AlGaInAs₃ (space group P3m1), neutral vacancy on the As sublattice (V_{As}) (next to 3 Al and 1 In), calculated in a cell of 24 atoms; DFT (PBEsol) (remark: doubtful: the moment doesn't fit the electron count, so bands are partly filled on this k-mesh); total magnetization of the cell: 0.561 μB; highest spin magnetic moment among all atomic sites: 0.031 μB